DFT-r2SCAN gives K6Ge2O7 (P21/c, monoclinic) an average K Bader charge of 0.84 e, an average Ge Bader charge of 2.36 e and an average O Bader charge of -1.39 e.